HSEsol gives InGa3AlAs5 (Imm2) (Imm2 ordering, 20% unlike pairs) (remark: doubtful: it includes the strain energy of another functional's geometry) a ΔE relative to the Imm2 ordered structure (40% unlike pairs) of -2.383 meV per atom.

PBEsol+D3(BJ) gives In2Ga2AlAs5 (F222) (Imm2 ordering, 0% unlike pairs) (remark: doubtful: it includes the strain energy of another functional's geometry) a ΔE relative to the Imm2 ordered structure (40% unlike pairs) of 2.166 meV per atom.